At the GFN1-xTB (tight binding) level, β-tin Si shows a density of states within about 0.4 eV of the Fermi level of 0.531 states/eV per atom.

According to GGA-PBE, an ordered InAs0.5Sb0.5(11-20) slab (P3m1) (6.8 Å thick film) has a mean distance to the nearest neighbour of 2.714 Å, a distance between the film's outermost nuclei of 5.232 Å and a shortest distance between two atoms of 2.642 Å.